Calculated properties

Compound	Symmetry	System	Theory	Remark	Log10 of the equilibrium concentration per lattice site at 400 °C (stoichiometric crystal)	Log10 of the equilibrium concentration per lattice site at 400 °C (0.2 at.% excess Al)	Log10 of the equilibrium concentration per lattice site at 400 °C (0.2 at.% excess Pd)
PdAl	P2$_{1}$3, #198	Al antisite on the Pd site	r²SCAN + dilute-defect thermodynamics with r²SCAN vibrations	not checked against measurements	-10.9	-2.7	-19.1